Calculated properties

When P in an interstitial position in nickel monosilicide (NiSi) (Pnma) (another low-energy site, P kicks out an Ni and takes its site, P next to 3 Ni and 4 Si, host Ni displaced off lattice sites, 0.54 Å from the nearest ideal Ni site) is calculated with r²SCAN+rVV10 on rescaled r²SCAN geometries (remark: not checked against measurements; the lowest interstitial has a host atom off its site, which may take a high barrier to reach), the energy above the r2SCAN most stable configuration, P neighboured by 5 Ni and 2 Si with one Si atom shifted from its own site to an Ni site and host Ni displaced, ZPE not included is 0.02 eV.